{"formula": "Hf2NbIn", "sg": "Cmcm", "case": "spin-orbit: if heavy", "xc": "the Boltzmann equation for a metal (r2SCAN, scaled by Ziman's formula, with PBEsol's spin-orbit correction)", "phonon-limited resistivity at 77 K from the Ziman formula (r2SCAN, including any spin-orbit correction) [micro-ohm cm]": 16.53}
{"formula": "Sc2OsZn", "sg": "P4/mmm", "xc": "DFT (r2SCAN)", "cell volume per atom [Å³/atom]": 17.6}
{"formula": "Ti5Tc3", "sg": "P4/mmm", "xc": "DFT (r2SCAN)", "remark": "the magnetic order is undecided", "highest magnetic moment on any atom [Bohr magnetons]": 0.49, "spontaneous magnetization [T]": 0.21, "abs(P(EF)) [%]": 21, "energy of the lowest non-ferromagnetic order relative to the ferromagnetic state [meV per magnetic atom]": 2}
{"formula": "Zr2Se", "sg": "Pnnm", "xc": "DFT (r2SCAN)", "median-to-maximum ratio of the plasma frequencies along the three principal axes": 0.68, "flat-surface absorptance averaged over the solar spectrum [%]": 45, "daylight transmittance at a film thickness of 10 nm [%]": 24, "−Re(ε)/Im(ε) at a wavelength of 633 nm": 0.00, "633 nm reflectivity [%]": 53, "ΔR between polarizations at 633 nm [points]": 6}
{"formula": "Ba3Ga3N5", "sg": "C2/c", "xc": "PBE0", "computed bandgap [eV]": 3.27}
{"formula": "PrRh3B", "sg": "Pm-3m", "xc": "DFT (r2SCAN)", "ΔEf [eV atom⁻¹]": -0.72}
{"formula": "olivine-type Mg2SiS4", "sg": "Pnma", "xc": "perturbation theory (r2SCAN)", "ion-clamped dielectric constant passed to AMSET": 4.6}
{"formula": "Cu2ZnSiTe2Se2", "sg": "P1", "xc": "DFT (r2SCAN)", "shear modulus μ [GPa]": 30, "E [GPa]": 77}